Computed values

formula; method; formation energy referenced to the atom in crystalline Si [eV]; energy difference for the hop (final minus initial) [eV]
phosphorus diffusion via the O–Si⁴⁺–O path around site 4 (∠Si–O–Si = 129° and 130°) in Si(110)/SiO2 interface model C strained by -6.0%; PET-MAD (a learned potential); 4.88; -0.384
Sb jump along Si(0)-Si(2+)-O in model A of the SiO2/Si(111) interface (entry 20, Si-Si bond length 2.39 Å, Si-O-Si bond angle 135°) at an applied strain of -7.0%; PET-MAD (a learned potential); 3.63; -0.313
Si diffusion via the O–Si⁴⁺–O path at the +6.0%-strained SiO2/Si(001) interface (model A, hop around site 31, ∠Si–O–Si = 161° and 148°); PET-MAD (a learned potential); 3.61; -0.589
Si³⁺–O–Ge jump of Ge (Ge on the Si⁴⁺ site, across 1, 125° Si–O–Si bond angle) in SiO2/Si(110) interface model A strained by -0.1%; r2SCAN (VASP, relaxed); 3.95; -1.39
N migration along Si⁴⁺-O-Si⁴⁺ in amorphous SiO2 (model A, across site 1, Si-O-Si angle 119°); PET-MAD (a learned potential); 3.52; 0.0618